Simulation summary

We ran r2SCAN ΔSCF on interstitial Ru in alpha-Al2O3 (R-3c) (charge +2, atom: Al with 6 O at 1.81 to 2.07 Å and 1 Ru at 2.27 Å, 2.3 Å from the defect) (remark: such values missed their lab check, which had only other elements) and found that its Al 2p binding energy shift with respect to the pristine bulk is 0.85 eV, its initial-state contribution to the Al 2p core-level shift relative to the perfect crystal is 1.13 eV and its final-state relaxation contribution to the Al 2p BE shift from the perfect-lattice value is -0.28 eV.

When Zn on Al's site in wurtzite AlN (P63mc) (charge -1, atom: Al with 4 N at 1.84 to 1.91 Å, 3.1 Å from the defect) is calculated with HSE06 ΔSCF on r2SCAN geometries (remark: such values missed their lab check, which had only other elements), the Al 2p binding energy shift with respect to the pristine bulk is -0.64 eV.

We ran r2SCAN ΔSCF on HSE06 geometries on an Al atom (bonded to 5 O at 1.83 to 1.96 Å; 1.6 Å from the defect's centre; 0.1 Å into the amorphous HfO2 from the interface) at an O vacancy (charge +2; 1.7 Å into the amorphous HfO2 from the interface) in a stack of amorphous Al₂O₃ with an amorphous HfO₂ overlayer (remark: atoms' shifts narrowly missed their lab check; one small model of the interface; includes a wider rearrangement of the stack; the frozen core made Al's shifts 12% off in test molecules; the band offset between the layers probably has the wrong sign) and found that its Al 2p binding energy shift relative to the average inside the defect-free amorphous Al₂O₃ is 0.85 eV.

We ran r2SCAN ΔSCF on HSE06 geometries on an Al atom (bonded to 4 O at 1.77 to 1.96 Å and 1 F at 1.78 Å; bonded to the added F; 3.3 Å into the amorphous Al2O3 from the interface) at an O vacancy with added 2 F (charge 0; 5.6 Å into the amorphous Al2O3 from the interface) in a stack of amorphous InGaZnO₄ with an amorphous Al₂O₃ overlayer (remark: atoms' shifts narrowly missed their lab check; one small model of the interface; the frozen core made Al's shifts 12% off in test molecules) and found that its Al 2p chemical shift relative to the same atom in the absence of the defect is 0.49 eV.